Calculated properties

- tetragonal Ba1 Mg1 Pd1 (P4/nmm, tetragonal): r2SCAN Ba 5p orbital occupancy per atom 6.0, occupied Ba 5p band center relative to the Fermi level -14.23 eV, Pd 4d orbital occupancy per atom 9.7, occupied Pd 4d band center relative to the Fermi level -2.98 eV
- monoclinic C<sub>12</sub>H<sub>10</sub>N<sub>2</sub>O (Pc, monoclinic): r2SCAN+rVV10 C 2p orbital occupancy per atom 2.8, normalized first moment of the occupied C 2p projected density of states about the VBM -5.04 eV, H 1s orbital occupancy per atom 0.7, normalized first moment of the occupied H 1s projected density of states about the VBM -6.15 eV, O 2p orbital occupancy per atom 4.7, normalized first moment of the occupied O 2p projected density of states about the VBM -3.22 eV
- triclinic C<sub>17</sub>H<sub>17</sub>BrN<sub>2</sub> (P-1, triclinic): r2SCAN+rVV10 Br 4p orbital occupancy per atom 5.0, normalized first moment of the occupied Br 4p projected density of states about the VBM -2.96 eV
- orthorhombic Ga2 La3 Zn9 (Immm, orthorhombic): r2SCAN La 5d orbital occupancy per atom 2.9, occupied La 5d band center relative to the Fermi level -2.11 eV, La 4f orbital occupancy per atom 0.2, occupied La 4f band center relative to the Fermi level -1.43 eV, Zn 3d orbital occupancy per atom 9.9, occupied Zn 3d band center relative to the Fermi level -7.35 eV
- triclinic Fe1 Mn2 O24 P6 V3 (P1, triclinic): r2SCAN+U P 3p orbital occupancy per atom 1.0, normalized first moment of the occupied P 3p projected density of states about the VBM -6.80 eV, O 2p orbital occupancy per atom 5.0, normalized first moment of the occupied O 2p projected density of states about the VBM -4.60 eV
- monoclinic Cl1 F6 Hg1 P1 (C2, monoclinic): r2SCAN+rVV10 F 2p orbital occupancy per atom 5.6, normalized first moment of the occupied F 2p projected density of states about the VBM -3.32 eV
- BaCr2AsO10 (P-1): r2SCAN Ba 5p orbital occupancy per atom 5.9, normalized first moment of the occupied Ba 5p projected density of states about the VBM -9.78 eV, Cr 3d orbital occupancy per atom 3.9, normalized first moment of the occupied Cr 3d projected density of states about the VBM -3.50 eV, As 4s orbital occupancy per atom 0.5, normalized first moment of the occupied As 4s projected density of states about the VBM -8.97 eV
- hexagonal Hf3 In3 Mn2 (P-62m, hexagonal): r2SCAN Hf 5d orbital occupancy per atom 3.2, occupied Hf 5d band center relative to the Fermi level -2.06 eV, Mn 3d orbital occupancy per atom 5.6, occupied Mn 3d band center relative to the Fermi level -2.65 eV, In 5s orbital occupancy per atom 1.1, occupied In 5s band center relative to the Fermi level -6.27 eV
- tetragonal Ag2 Co1 Zn5 (I4/mmm, tetragonal): r2SCAN Co 3d orbital occupancy per atom 8.0, occupied Co 3d band center relative to the Fermi level -2.33 eV, Ag 4d orbital occupancy per atom 9.9, occupied Ag 4d band center relative to the Fermi level -5.44 eV, Zn 3d orbital occupancy per atom 10, occupied Zn 3d band center relative to the Fermi level -7.84 eV
- triclinic C<sub>14</sub>H<sub>16</sub>N<sub>8</sub>O<sub>4</sub>Pt (P-1, triclinic): r2SCAN+rVV10 Pt 5d orbital occupancy per atom 7.9, normalized first moment of the occupied Pt 5d projected density of states about the VBM -3.90 eV, C 2p orbital occupancy per atom 2.7, normalized first moment of the occupied C 2p projected density of states about the VBM -5.11 eV, O 2p orbital occupancy per atom 4.7, normalized first moment of the occupied O 2p projected density of states about the VBM -3.43 eV
- tetragonal Ga1 Mg6 Zn1 (I4/mmm, tetragonal): r2SCAN Zn 3d orbital occupancy per atom 10, occupied Zn 3d band center relative to the Fermi level -7.66 eV, Ga 4s orbital occupancy per atom 1.7, occupied Ga 4s band center relative to the Fermi level -6.34 eV, Ga 4p orbital occupancy per atom 3.7, occupied Ga 4p band center relative to the Fermi level -2.83 eV
- orthorhombic B4 Mo1 Nb2 Ti3 (Amm2, orthorhombic): r2SCAN Ti 3d orbital occupancy per atom 2.8, occupied Ti 3d band center relative to the Fermi level -1.58 eV, Nb 4d orbital occupancy per atom 4.2, occupied Nb 4d band center relative to the Fermi level -2.39 eV, Mo 4d orbital occupancy per atom 5.2, occupied Mo 4d band center relative to the Fermi level -2.57 eV
- cubic Bi1 In1 Rh1 (F-43m, cubic): r2SCAN Rh 4d orbital occupancy per atom 8.5, occupied Rh 4d band center relative to the Fermi level -2.23 eV, In 5s orbital occupancy per atom 1.2, occupied In 5s band center relative to the Fermi level -5.73 eV, In 5p orbital occupancy per atom 1.8, Bi 6s orbital occupancy per atom 1.7
- cubic Bi7 C12 Fe8 La21 (Fm-3m, cubic): r2SCAN La 5d orbital occupancy per atom 2.1, occupied La 5d band center relative to the Fermi level -2.24 eV, La 4f orbital occupancy per atom 0.2, occupied La 4f band center relative to the Fermi level -1.83 eV, Fe 3d orbital occupancy per atom 6.6, occupied Fe 3d band center relative to the Fermi level -2.68 eV
- monoclinic BiBO<sub>3</sub> (bismuth orthoborate) (P2/c, monoclinic): r2SCAN O 2p orbital occupancy per atom 5.0, normalized first moment of the occupied O 2p projected density of states about the VBM -3.88 eV
- monoclinic P6 Sc5 Zr1 (C2/m, monoclinic): r2SCAN Sc 3d orbital occupancy per atom 1.8, Zr 4d orbital occupancy per atom 2.9, P 3p orbital occupancy per atom 4.0, occupied P 3p band center relative to the Fermi level -3.14 eV
- monoclinic B6 Ba3 F2 O11 (P2<sub>1</sub>, monoclinic): r2SCAN Ba 5p orbital occupancy per atom 5.9, normalized first moment of the occupied Ba 5p projected density of states about the VBM -10.20 eV, B 2p orbital occupancy per atom 1.1, normalized first moment of the occupied B 2p projected density of states about the VBM -5.53 eV, O 2p orbital occupancy per atom 5.0, normalized first moment of the occupied O 2p projected density of states about the VBM -3.18 eV
- triclinic C<sub>14</sub>H<sub>19</sub>N<sub>7</sub> (P-1, triclinic): r2SCAN+rVV10 C 2p orbital occupancy per atom 2.9, normalized first moment of the occupied C 2p projected density of states about the VBM -5.05 eV, H 1s orbital occupancy per atom 0.7, normalized first moment of the occupied H 1s projected density of states about the VBM -5.97 eV, N 2p orbital occupancy per atom 3.2, normalized first moment of the occupied N 2p projected density of states about the VBM -4.38 eV
- cubic C1 Lu1 Rh3 (Pm-3m, cubic): r2SCAN C 2p orbital occupancy per atom 3.1, occupied C 2p band center relative to the Fermi level -6.07 eV
- monoclinic C<sub>6</sub>H<sub>14</sub>N<sub>8</sub>O<sub>2</sub> (C2/c, monoclinic): r2SCAN+rVV10 C 2p orbital occupancy per atom 2.9, normalized first moment of the occupied C 2p projected density of states about the VBM -3.66 eV, H 1s orbital occupancy per atom 0.6, normalized first moment of the occupied H 1s projected density of states about the VBM -4.47 eV, O 2p orbital occupancy per atom 5.1, normalized first moment of the occupied O 2p projected density of states about the VBM -2.61 eV
- Fe6Ga (R-3m): r2SCAN Fe 3d orbital occupancy per atom 6.8, occupied Fe 3d band center relative to the Fermi level -2.40 eV, Ga 4s orbital occupancy per atom 1.3, occupied Ga 4s band center relative to the Fermi level -7.65 eV, Ga 4p orbital occupancy per atom 2.9, occupied Ga 4p band center relative to the Fermi level -3.82 eV
- monoclinic Mg(HSeO<sub>3</sub>)<sub>2</sub>·4H<sub>2</sub>O (C2/c, monoclinic): r2SCAN+rVV10 H 1s orbital occupancy per atom 0.4, normalized first moment of the occupied H 1s projected density of states about the VBM -6.45 eV, Se 4p orbital occupancy per atom 2.2, normalized first moment of the occupied Se 4p projected density of states about the VBM -4.32 eV, O 2p orbital occupancy per atom 5.0, normalized first moment of the occupied O 2p projected density of states about the VBM -2.72 eV
- orthorhombic Nb3 Ru1 (Cmcm, orthorhombic): r2SCAN Nb 4d orbital occupancy per atom 4.2, occupied Nb 4d band center relative to the Fermi level -2.26 eV, Ru 4d orbital occupancy per atom 7.2, occupied Ru 4d band center relative to the Fermi level -2.95 eV
- tetragonal C<sub>12</sub>H<sub>12</sub>Ag<sub>2</sub>N<sub>8</sub>Zn (P-42<sub>1</sub>c, tetragonal): r2SCAN+rVV10 N 2p orbital occupancy per atom 3.7, normalized first moment of the occupied N 2p projected density of states about the VBM -4.87 eV, H 1s orbital occupancy per atom 0.7, normalized first moment of the occupied H 1s projected density of states about the VBM -6.99 eV
- orthorhombic As1 Cu7 (Pmmn, orthorhombic): r2SCAN+rVV10 Cu 3d orbital occupancy per atom 9.8, occupied Cu 3d band center relative to the Fermi level -3.11 eV, As 4s orbital occupancy per atom 1.8, occupied As 4s band center relative to the Fermi level -10.83 eV, As 4p orbital occupancy per atom 3.6, occupied As 4p band center relative to the Fermi level -3.93 eV
- rhombohedral Ce1 Eu3 O6 (R-3, rhombohedral): r2SCAN Eu 4f orbital occupancy per atom 6.4, occupied Eu 4f band center relative to the Fermi level -0.90 eV, O 2p orbital occupancy per atom 4.8, occupied O 2p band center relative to the Fermi level -3.28 eV
- Sc4MgRhIr2 (R-3m): r2SCAN Sc 3d orbital occupancy per atom 1.9, occupied Sc 3d band center relative to the Fermi level -2.40 eV, Rh 4d orbital occupancy per atom 8.4, occupied Rh 4d band center relative to the Fermi level -2.81 eV, Ir 5d orbital occupancy per atom 8.1, occupied Ir 5d band center relative to the Fermi level -2.92 eV
- Sc6AlAs2 (P-62m): r2SCAN As 4p orbital occupancy per atom 4.1, occupied As 4p band center relative to the Fermi level -3.68 eV
- orthorhombic Au<sub>3</sub>P (gold(I) phosphide) (Pmmn, orthorhombic): r2SCAN Au 5d orbital occupancy per atom 9.6, occupied Au 5d band center relative to the Fermi level -4.35 eV, P 3p orbital occupancy per atom 3.7, occupied P 3p band center relative to the Fermi level -4.28 eV
- orthorhombic Au1 K2 Sb1 (Cmcm, orthorhombic): r2SCAN+rVV10 Sb 5p orbital occupancy per atom 4.4, normalized first moment of the occupied Sb 5p projected density of states about the VBM -1.41 eV
- rhombohedral Hf1 Y1 Zn17 (R3m, rhombohedral): r2SCAN Y 4d orbital occupancy per atom 3.1, occupied Y 4d band center relative to the Fermi level -2.30 eV, Hf 5d orbital occupancy per atom 3.9, occupied Hf 5d band center relative to the Fermi level -2.14 eV, Zn 3d orbital occupancy per atom 10, occupied Zn 3d band center relative to the Fermi level -7.96 eV
- monoclinic Cl6 Cs2 In1 La1 (P2<sub>1</sub>/c, monoclinic): r2SCAN+rVV10 Cs 5p orbital occupancy per atom 6.0, normalized first moment of the occupied Cs 5p projected density of states about the VBM -7.50 eV, La 5d orbital occupancy per atom 1.6, La 4f orbital occupancy per atom 0.2, normalized first moment of the occupied La 4f projected density of states about the VBM -2.27 eV, In 5s orbital occupancy per atom 1.9